Calculated properties

Ni2PdTiGe2 (P4mm); PET-OMat-S (machine-learned potential); Voigt–Reuss–Hill shear modulus: 48.86 GPa; Young's modulus (Voigt–Reuss–Hill average): 132.3 GPa; stiffness matrix element C11: 183.8 GPa; stiffness matrix element C12: 126.9 GPa; stiffness matrix element C13: 128.4 GPa; stiffness matrix element C33: 239.6 GPa
PbCu2Te3 (Imm2); PET-OMat-S (machine-learned potential); Voigt–Reuss–Hill shear modulus: 10.76 GPa; Young's modulus (Voigt–Reuss–Hill average): 29.78 GPa; Poisson's ratio (Hill): 0.384; longitudinal wave speed cL in a polycrystal: 2.952 km/s; aggregate shear-wave velocity VS: 1.283 km/s; Debye temperature derived from elastic moduli: 138.3 K
BiIn4As2Sb (C222), ordered, space group C222; MACE-MPA-0 (machine-learned potential); Voigt–Reuss–Hill shear modulus: 15.22 GPa; Young's modulus (Voigt–Reuss–Hill average): 40.86 GPa; highest phonon frequency at q = 0 for the cell used in the calculation: 190.7 1/cm; relative energy E_rel (reference: P-4m2 ordering): 1.794 meV per atom; Poisson's ratio (Hill): 0.343; longitudinal wave speed cL in a polycrystal: 3.322 km/s
Sc2Mg3Ge (Pm); PET-OMat-S (machine-learned potential); Voigt–Reuss–Hill shear modulus: 29.67 GPa; Young's modulus (Voigt–Reuss–Hill average): 74.32 GPa; Poisson's ratio (Hill): 0.253; longitudinal wave speed cL in a polycrystal: 5.408 km/s; aggregate shear-wave velocity VS: 3.112 km/s; Debye temperature derived from elastic moduli: 371.4 K